Simulation summary

crystal & symmetry & system & functional & result \\
\hline
SrPt$_2$Cu$_3$ & P6/mmm & on the lattice of SrPt2Au3 & DFT (r2SCAN) & ⟨d$_{NN}$⟩ 2.838 angstrom; avg. NN distance at the Cu site (8 neighbors) 2.780 angstrom \\
LaGaF6 & R-3 & on the lattice of LaRhF6 & DFT-PBEsol & ⟨d$_{NN}$⟩ 1.952 angstrom; avg. NN distance at the Ga site (6 neighbors) 1.899 angstrom \\
Ga$_2$BP$_3$ & P3m1 & on the lattice of Ga2BAs3 & DFT-PBEsol & ⟨d$_{NN}$⟩ 2.238 angstrom; first-shell ⟨d⟩ at the P site 2.325 angstrom \\
Ga$_3$AlN$_3$Sb & Cm & +2.4% biaxial strain in the (001) plane, other dimensions held & DFT (r2SCAN) & ⟨d$_{NN}$⟩ 2.057 angstrom; shortest Sb nearest-neighbour distance 2.488 angstrom; maximum first-shell bond length around antimony 2.526 angstrom \\
MgYSiGe$_2$ & P3m1 & on the lattice of MgYGaGe2 & DFT (r2SCAN) & ⟨d$_{NN}$⟩ 2.661 angstrom; avg. NN distance at the Si site (4 neighbors) 2.602 angstrom \\
CdPb5S2Se4 & P1 & - & DFT (r2SCAN) & ⟨d$_{NN}$⟩ 2.856 angstrom; lattice parameter a 6.171 angstrom; lattice parameter b 7.367 angstrom; c 8.515 angstrom; avg. NN distance at the Pb site (4 neighbors) 3.000 angstrom \\
LaZnSbN & R3m & on the lattice of LaZnAsN & DFT (r2SCAN) & ⟨d$_{NN}$⟩ 2.174 angstrom; avg. NN distance at the Sb site (3 neighbors) 2.601 angstrom \\
Rb$_2$TiCl$_4$Br$_2$ & I4/m & on the lattice of Rb2ZrCl4Br2 & hybrid DFT (HSE06) & ⟨d$_{NN}$⟩ 2.643 angstrom; avg. NN distance at the Ti site (6 neighbors) 2.402 angstrom \\
NbZrW & Imma & on the lattice of NbVW & DFT (r2SCAN) & ⟨d$_{NN}$⟩ 2.718 angstrom; avg. NN distance at the Zr site (6 neighbors) 2.575 angstrom \\
Sc$_2$SnSe & R$\bar{3}$m & on the lattice of Sc2GeSe & DFT-PBEsol & ⟨d$_{NN}$⟩ 2.684 angstrom; avg. NN distance at the Sn site (6 neighbors) 2.789 angstrom \\
YGaCO & R$\bar{3}$m & on the lattice of YAlCO & hybrid DFT (HSE06) & ⟨d$_{NN}$⟩ 2.072 angstrom; first-shell ⟨d⟩ at the Ga site 1.902 angstrom \\
Cd$_4$LaY & F$\bar{4}$3m & on the lattice of Mg4LaY & DFT (r2SCAN) & ⟨d$_{NN}$⟩ 3.238 angstrom; avg. NN distance at the Cd site (6 neighbors) 3.065 angstrom \\
ScAgO2 & P63/mmc & +1% biaxial strain in the (0001) plane, other dimensions held & DFT-PBEsol & ⟨d$_{NN}$⟩ 2.077 angstrom; shortest O nearest-neighbour distance 2.063 angstrom; maximum first-shell bond length around oxygen 2.117 angstrom \\
Li$_4$NCl & R$\bar{3}$m & +1% biaxial strain in the (0001) plane, other dimensions held & DFT-PBEsol & ⟨d$_{NN}$⟩ 2.076 angstrom; shortest N nearest-neighbour distance 1.903 angstrom; maximum first-shell bond length around nitrogen 2.118 angstrom \\
FeNi$_4$ & Immm & +3% biaxial strain in the (100) plane, other dimensions held & DFT (r2SCAN) & ⟨d$_{NN}$⟩ 2.477 angstrom; shortest Ni nearest-neighbour distance 2.477 angstrom; maximum first-shell bond length around nickel 2.603 angstrom \\
Ti4TaCo3 & P4/mmm & +1.6% uniaxial strain along [110], other dimensions held & DFT (r2SCAN) & ⟨d$_{NN}$⟩ 2.595 angstrom; shortest Ti nearest-neighbour distance 2.536 angstrom; maximum first-shell bond length around titanium 3.020 angstrom \\
TaTiSi$_2$ & Pmn2$_1$ & on the lattice of ZrTiSi2 & DFT (r2SCAN) & ⟨d$_{NN}$⟩ 2.548 angstrom; avg. NN distance at the Ta site (7 neighbors) 2.720 angstrom \\
FeB-type hafnium monosilicide & - & +2.25% shear strain between [010] and [100] & DFT (r2SCAN) & ⟨d$_{NN}$⟩ 2.557 angstrom; shortest Si nearest-neighbour distance 2.442 angstrom; maximum first-shell bond length around silicon 2.877 angstrom \\
AuBr & C2/m & on the lattice of AuI & rVV10 & ⟨d$_{NN}$⟩ 2.527 angstrom; avg. NN distance at the Br site (2 neighbors) 2.528 angstrom \\
Ti$_4$GeSi$_7$ & P4mm & on the lattice of W4GeSi7 & DFT (r2SCAN) & ⟨d$_{NN}$⟩ 2.591 angstrom; avg. NN distance at the Ti site (10 neighbors) 2.630 angstrom \\
molybdenum triboride & R$\bar{3}$m & +2.4% biaxial strain in the (0001) plane, other dimensions held & DFT (r2SCAN) & ⟨d$_{NN}$⟩ 1.913 angstrom; shortest B nearest-neighbour distance 1.766 angstrom; maximum first-shell bond length around boron 1.782 angstrom \\
Pb2SrS3 & Immm & on the lattice of Ba2SrS3 & hybrid DFT (HSE06) & ⟨d$_{NN}$⟩ 3.137 angstrom; avg. NN distance at the Pb site (6 neighbors) 3.144 angstrom \\
Al$_2$AsBi & I$\bar{4}$2d & on the lattice of Ga2AsBi & DFT (r2SCAN) & ⟨d$_{NN}$⟩ 2.542 angstrom; avg. NN distance at the Al site (4 neighbors) 2.603 angstrom \\
CuCN & P6mm & on the lattice of AuCN & HSE06+D3 & ⟨d$_{NN}$⟩ 1.427 angstrom; avg. NN distance at the Cu site (2 neighbors) 1.952 angstrom \\